With r2SCAN ΔSCF on r2SCAN+rVV10 geometries, we obtain for a C atom (in a molecule with no bond to the surface; bonded to 3 H and C) of intact adsorbed SiMe3(OEt) on (101) face of alpha-cristobalite SiO2 carrying 4.9 hydroxyls per square nanometre as single silanols (areal coverage of 0.61 per square nanometer) (remark: its lab check passed, but had no case like this) a C 1s core-electron binding energy (CEBE) from the adsorbate-free substrate's vacuum level on a scale anchored to one measured line of 290.50 eV.